Calculated properties

- O-deficient site (V_O) with added N close to the a-HfO$_2$/a-In$_3$GaZn$_2$O$_8$ interface, 0.1 Å deep in a-HfO$_2$, measured from interface 1: HSE (remark: one site in one model; shallow levels aren't counted; includes a wider rearrangement of the stack) stable charge with the Fermi level at the VBM of amorphous In3GaZn2O8 4 e, stable charge with the Fermi level at the CBM of amorphous In3GaZn2O8 -1 e
- In-deficient site (V_In) with added H close to the a-Al$_2$O$_3$/a-In$_3$GaZn$_2$O$_8$ interface, 2.3 Å deep in a-In$_3$GaZn$_2$O$_8$, measured from interface 1: HISS (remark: one site in one model; shallow levels aren't counted; the passivant doesn't stay bonded at the defect; the defect moves or rebonds away from this site; includes a wider rearrangement of the stack; its depth differs with its charge) stable charge with the Fermi level at the VBM of amorphous In3GaZn2O8 3 e, stable charge with the Fermi level at the CBM of amorphous In3GaZn2O8 -2 e